First-principles data

According to r²SCAN+rVV10, orthorhombic AgGaO2 [Pna21] has a mass density of 6.49 g cm⁻³, an E_compound − E_competing phases of 109 meV per atom and a cohesive energy (E_coh) of 4.33 eV atom⁻¹.
At the r²SCAN+rVV10 level, monoclinic RbSc5Te8 [C2/m] shows a mass density of 5.03 g cm⁻³ and a cohesive energy (E_coh) of 4.46 eV atom⁻¹.
At the r²SCAN level, SrLaZnRuO6 [P21] shows a mass density of 6.55 g cm⁻³, an E_compound − E_competing phases of -16 meV per atom and a cohesive energy (E_coh) of 5.45 eV atom⁻¹.
According to r²SCAN, Zr2Ir [I4/mcm] has a mass density of 10.19 g cm⁻³, an E_compound − E_competing phases of 33 meV per atom, a cohesive energy (E_coh) of 6.90 eV atom⁻¹ and a density of states at the Fermi level of 0.97 per eV per atom.
At the r²SCAN level, monoclinic Ti3Nb2Mo [P21/m] shows a mass density of 6.93 g cm⁻³, an E_compound − E_competing phases of 23 meV per atom, a cohesive energy (E_coh) of 5.45 eV atom⁻¹ and a density of states at the Fermi level of 1.07 per eV per atom.
According to r²SCAN+rVV10, orthorhombic SbAsS3 [Pnma] has a mass density of 4.11 g cm⁻³, an E_compound − E_competing phases of 36 meV per atom and a cohesive energy (E_coh) of 3.23 eV atom⁻¹. In the lab, SbAsS3 (getchellite, P21/c) shows a density of 4.02 g/cm³ (from X-ray cell).
According to r²SCAN, orthorhombic Sc3CuO [Cmcm] has a mass density of 4.44 g cm⁻³, an E_compound − E_competing phases of 60 meV per atom, a cohesive energy (E_coh) of 5.18 eV atom⁻¹ and a density of states at the Fermi level of 0.93 per eV per atom.
According to r²SCAN, tetragonal Ti4ZnGa5 [P4/m] has a mass density of 6.51 g cm⁻³, an E_compound − E_competing phases of 24 meV per atom, a cohesive energy (E_coh) of 3.91 eV atom⁻¹ and a density of states at the Fermi level of 0.53 per eV per atom.
At the r²SCAN level, monoclinic MnSc2Se2S2 [Cm] shows a mass density of 4.03 g cm⁻³, an E_compound − E_competing phases of 32 meV per atom and a cohesive energy (E_coh) of 4.94 eV atom⁻¹.
According to r²SCAN, orthorhombic LuAl [Pbcm] has a mass density of 7.68 g cm⁻³, an E_compound − E_competing phases of -11 meV per atom, a cohesive energy (E_coh) of 4.40 eV atom⁻¹ and a density of states at the Fermi level of 0.69 per eV per atom.
According to r²SCAN, PbSb2O6-type SrSb2O6 [P-31m] has a mass density of 5.41 g cm⁻³, an E_compound − E_competing phases of -105 meV per atom and a cohesive energy (E_coh) of 4.71 eV atom⁻¹.
According to r²SCAN, Ni3B [Pnma] has a mass density of 8.49 g cm⁻³, an E_compound − E_competing phases of -13 meV per atom, a cohesive energy (E_coh) of 5.25 eV atom⁻¹ and a density of states at the Fermi level of 0.65 per eV per atom. Experimentally, Ni3B (Pnma) has a density of 8.19 g/cm³ (X-ray).
At the r²SCAN level, Al2O3 [Cc] shows a mass density of 2.68 g cm⁻³, an E_compound − E_competing phases of 197 meV per atom and a cohesive energy (E_coh) of 6.25 eV atom⁻¹. Experimentally, Al2O3 (phase not stated) has a cohesive energy of 3081.9 kJ/mol (atomization enthalpy from thermochemical formation enthalpies). Experimentally, Al2O3 (α, R-3c) has a density of 3.97 g/cm³ (theoretical density).
At the r²SCAN level, tetragonal HfAl2 [I41/amd] shows a mass density of 7.39 g cm⁻³, an E_compound − E_competing phases of 40 meV per atom, a cohesive energy (E_coh) of 5.02 eV atom⁻¹ and a density of states at the Fermi level of 0.24 per eV per atom. In experiments on HfAl2 (P63/mmc), the density is 7.532 g/cm³ (X-ray).
At the r²SCAN level, tetragonal CsAlS2 [I4/mcm] shows a mass density of 3.33 g cm⁻³, an E_compound − E_competing phases of 146 meV per atom and a cohesive energy (E_coh) of 3.96 eV atom⁻¹.
At the r²SCAN level, rhombohedral ScIn3Se6 [R3] shows a mass density of 5.62 g cm⁻³, an E_compound − E_competing phases of 58 meV per atom and a cohesive energy (E_coh) of 3.59 eV atom⁻¹.
According to r²SCAN, Fe4Co5 [I4/mmm] has a mass density of 8.42 g cm⁻³, an E_compound − E_competing phases of -2 meV per atom, a cohesive energy (E_coh) of 4.90 eV atom⁻¹ and a density of states at the Fermi level of 0.33 per eV per atom.
According to r²SCAN, hexagonal Ti3ZnC2 [P63/mmc] has a mass density of 5.14 g cm⁻³, an E_compound − E_competing phases of 31 meV per atom, a cohesive energy (E_coh) of 5.90 eV atom⁻¹ and a density of states at the Fermi level of 0.33 per eV per atom.
According to r²SCAN, orthorhombic Cu2HgSe2S [Cmc21] has a mass density of 6.58 g cm⁻³, an E_compound − E_competing phases of 64 meV per atom, a cohesive energy (E_coh) of 2.90 eV atom⁻¹ and a density of states at the Fermi level of 0.64 per eV per atom.
According to r²SCAN, Ca2GeSiN4 [I-42m] has a mass density of 3.76 g cm⁻³, an E_compound − E_competing phases of 361 meV per atom and a cohesive energy (E_coh) of 4.75 eV atom⁻¹.
At the r²SCAN level, monoclinic LaAs2 [P21/c] shows a mass density of 6.28 g cm⁻³, an E_compound − E_competing phases of -12 meV per atom and a cohesive energy (E_coh) of 4.46 eV atom⁻¹. Experiment gives LaAs2 (high-temperature LaAs2 type (above 750 C), C2/c) a density of 6.389 g/cm³ (B2/b setting, gamma = 135.16 deg, X-ray diffraction).
At the r²SCAN level, tetragonal BaZnPF [P4/nmm] shows a mass density of 5.15 g cm⁻³, an E_compound − E_competing phases of -14 meV per atom and a cohesive energy (E_coh) of 4.05 eV atom⁻¹.
At the r²SCAN level, tetragonal CaPbN2 [P-4m2] (spin polarization neglected) shows a mass density of 6.33 g cm⁻³, a cohesive energy (E_coh) of 3.66 eV atom⁻¹ and a density of states at the Fermi level of 0.011 per eV per atom.
According to r²SCAN, rhombohedral MgAl10O16 [R3m] has a mass density of 3.64 g cm⁻³, an E_compound − E_competing phases of 30 meV per atom and a cohesive energy (E_coh) of 6.34 eV atom⁻¹.